{"compound": "rhombohedral Mo2O3", "space_group": "R-3c, no. 167", "method": "r2SCAN+U", "mass per unit volume [g cm⁻³]": 6.72, "decomposition energy (negative if stable) [meV/atom]": 68}
{"compound": "orthorhombic GaO3Ti", "space_group": "Pca21, no. 29", "method": "r2SCAN+U", "mass per unit volume [g cm⁻³]": 4.49, "decomposition energy (negative if stable) [meV/atom]": 7}
{"compound": "orthorhombic C2MnY", "space_group": "Cmcm, no. 63", "method": "r²SCAN", "mass per unit volume [g cm⁻³]": 5.74, "decomposition energy (negative if stable) [meV/atom]": 10, "energy of cohesion [eV/atom]": 5.99, "total density of states (TDOS) at EF [per eV per atom]": 0.18}
{"compound": "Mn2GeWO6", "space_group": "P-1", "method": "r2SCAN+U", "mass per unit volume [g cm⁻³]": 6.87, "decomposition energy (negative if stable) [meV/atom]": 89}
{"compound": "orthorhombic FNbO", "space_group": "Pnma, no. 62", "method": "r²SCAN", "mass per unit volume [g cm⁻³]": 5.60, "decomposition energy (negative if stable) [meV/atom]": 271, "energy of cohesion [eV/atom]": 5.96}
{"compound": "orthorhombic CuMn3O4", "space_group": "Cmmm, no. 65", "method": "r2SCAN+U", "mass per unit volume [g cm⁻³]": 5.70, "decomposition energy (negative if stable) [meV/atom]": 142, "total density of states (TDOS) at EF [per eV per atom]": 0.02}
{"compound": "monoclinic Ba2Cu2Se3", "space_group": "P21/m, no. 11", "method": "r²SCAN", "mass per unit volume [g cm⁻³]": 5.73, "decomposition energy (negative if stable) [meV/atom]": 39, "energy of cohesion [eV/atom]": 4.17}
{"compound": "monoclinic Ba3O3Sr", "space_group": "C2/m, no. 12", "method": "r²SCAN", "mass per unit volume [g cm⁻³]": 4.69, "decomposition energy (negative if stable) [meV/atom]": 51, "energy of cohesion [eV/atom]": 4.73, "total density of states (TDOS) at EF [per eV per atom]": 0.13}
{"compound": "monoclinic Cs2I4Mn", "space_group": "P21/m, no. 11", "method": "r2SCAN+U+rVV10", "mass per unit volume [g cm⁻³]": 4.23, "decomposition energy (negative if stable) [meV/atom]": 5}
{"compound": "trigonal C2OsRe2W", "space_group": "P3m1, no. 156", "method": "r²SCAN", "mass per unit volume [g cm⁻³]": 18.33, "energy of cohesion [eV/atom]": 7.74, "total density of states (TDOS) at EF [per eV per atom]": 0.234}
{"compound": "tetragonal In2O5Ta", "space_group": "I4/m, no. 87", "method": "r²SCAN", "mass per unit volume [g cm⁻³]": 7.05, "decomposition energy (negative if stable) [meV/atom]": 117, "energy of cohesion [eV/atom]": 5.61}
{"compound": "hexagonal Ge2Sb2Te5", "space_group": "P-3m1", "method": "r2SCAN+D4", "mass per unit volume [g cm⁻³]": 6.30, "decomposition energy (negative if stable) [meV/atom]": 24, "experimental value": "density = 6.441 g/cm³ (trigonal, X-ray density)"}
{"compound": "Ba5TbTe3", "space_group": "Cm", "method": "r²SCAN", "mass per unit volume [g cm⁻³]": 4.57, "decomposition energy (negative if stable) [meV/atom]": 193}
{"compound": "rhombohedral Al2As4BeGe2", "space_group": "R-3m, no. 166", "method": "r2SCAN+rVV10", "mass per unit volume [g cm⁻³]": 4.49, "decomposition energy (negative if stable) [meV/atom]": 315, "energy of cohesion [eV/atom]": 3.59, "total density of states (TDOS) at EF [per eV per atom]": 0.13}
{"compound": "wurtz-stannite Ag2CdGeS4", "method": "r²SCAN", "mass per unit volume [g cm⁻³]": 4.78, "decomposition energy (negative if stable) [meV/atom]": -10, "energy of cohesion [eV/atom]": 3.26, "experimental value": "density = 4.8334 g/cm³ (orthorhombic, Pmn2_1, X-ray density)"}
{"compound": "rhombohedral C6K3N12PbTi2", "space_group": "R3, no. 146", "method": "r²SCAN", "mass per unit volume [g cm⁻³]": 3.14, "energy of cohesion [eV/atom]": 5.40, "total density of states (TDOS) at EF [per eV per atom]": 0.15}
{"compound": "monoclinic BiCsHg", "space_group": "P21/m, no. 11", "method": "r²SCAN", "mass per unit volume [g cm⁻³]": 6.41, "energy of cohesion [eV/atom]": 1.50}
{"compound": "triclinic AsCuInO5", "space_group": "P-1, no. 2", "method": "r2SCAN+rVV10", "mass per unit volume [g cm⁻³]": 5.71, "decomposition energy (negative if stable) [meV/atom]": 55, "energy of cohesion [eV/atom]": 4.41}
{"compound": "tetragonal As5Cu2KLiMn5", "space_group": "P4/nmm, no. 129", "method": "r²SCAN", "mass per unit volume [g cm⁻³]": 5.06, "decomposition energy (negative if stable) [meV/atom]": 37, "energy of cohesion [eV/atom]": 3.37, "total density of states (TDOS) at EF [per eV per atom]": 0.32}
{"compound": "orthorhombic Ce2Cl4F", "space_group": "Ama2, no. 40", "method": "r2SCAN+U", "mass per unit volume [g cm⁻³]": 3.79, "decomposition energy (negative if stable) [meV/atom]": 36}
{"compound": "tetragonal KN2Sb", "space_group": "I-42d, no. 122", "method": "r2SCAN+rVV10", "mass per unit volume [g cm⁻³]": 4.52, "decomposition energy (negative if stable) [meV/atom]": 336, "energy of cohesion [eV/atom]": 3.30}
{"compound": "orthorhombic AlO4V", "space_group": "Cmcm, no. 63", "system": "without spin polarization", "method": "r²SCAN", "mass per unit volume [g cm⁻³]": 3.65, "energy of cohesion [eV/atom]": 6.11}
{"compound": "monoclinic Ba2GeO3", "space_group": "P21/c, no. 14", "method": "r²SCAN", "mass per unit volume [g cm⁻³]": 5.70, "decomposition energy (negative if stable) [meV/atom]": -2, "energy of cohesion [eV/atom]": 5.28}
{"compound": "triclinic CCs5I4", "space_group": "P-1, no. 2", "method": "r²SCAN", "mass per unit volume [g cm⁻³]": 4.08, "energy of cohesion [eV/atom]": 2.98}